Simulation summary

At the PBEsol level, the BaIrNiSi2 (1 0 0) surface (space group I-4m2, #119) (thickness t = 4.0 Å) (remark: doubtful) shows a density of states N(E) averaged over approximately EF ± 0.2 eV of 0.623 states/eV per atom.

According to r2SCAN, the MgPbSnSe3 (11-20) surface (space group P3m1, #156) (thickness t = 8.3 Å) has an E_surf of 0.24 J/m^2.

According to r2SCAN, an iodine-on-tellurium substitution (site 1 of 3) in TiSn3S4Te4 (space group Cm, #8) (substituted fraction x = 1/8) has a unit cell dimension a of 13.32 Å, a lattice parameter b of 7.920 Å, a unit cell dimension c of 7.719 Å, an average distance from the dopant site to its 3 nearest neighbors of 3.051 Å and a relative change in volume per atom of 0.893 %.

According to r2SCAN, the LaZrSi (1 0 0) surface (space group P4/nmm, #129) (thickness t = 6.4 Å) has a mean nearest-neighbour (NN) spacing of 2.891 Å, a film thickness (nucleus to nucleus) of 4.323 Å and a min. internuclear distance of 2.724 Å.

At the optPBE-vdW level, the neutral lithium interstitial in V2WMoS8 (space group P-6m2, #187) (36-atom simulation cell) shows a density of states N(E) averaged over approximately EF ± 0.4 eV of 0.325 states/eV per atom, a spin polarisation near the Fermi level of -12.06 %, a net spin magnetisation per cell of 2.43 μB and a maximum spin magnetic moment on a single atom of 0.698 μB.

According to r2SCAN, the neutral carbon vacancy (next to 6 Hf) in HfZrCS (space group P-3m1, #164) (32-atom supercell, referenced to the pure elements) has a defect formation enthalpy ΔHf of 3.66 eV.

At the HSE06 level, an iodine-on-polonium substitution in La2PoH4 (space group R-3m, #166) (substituted fraction x = 1/4) shows a calculated largest energy gap near the Fermi level of 1.861 eV and a calculated HOMO-LUMO gap of 0.000 eV.

According to WC, a niobium-on-cobalt substitution in delafossite PdCoO2 (space group R-3m, #166) (Nb doping level: 25%) (remark: doubtful: the average over energy may be far from the value at the Fermi level itself, and can even change the other way) has a density of states N(E) averaged over approximately EF ± 0.4 eV of 0.494 states/eV per atom.

According to HSE06, Pt substituting for Au in A15 Ta3Au (space group Pm-3n) (1 in 8) has a density of states N(E) averaged over approximately EF ± 0.4 eV of 0.856 states/eV per atom.

At the GAM level, the (001) surface of ScTi3 (space group Pmmn) (15.7 Å film) shows an electron work function of 3.28 eV.

According to HSE06, the Ba5O4 (1 0 0) surface (space group I4/m, #87) (thickness t = 8.7 Å) (remark: doubtful: it includes the strain energy of another functional's geometry) has an E_surf of 0.24 J/m^2.

According to MGGAC, the (100) surface of Hf2Zr3Rh3 (space group Immm) (8.5 Å film) has an electron work function of 3.83 eV.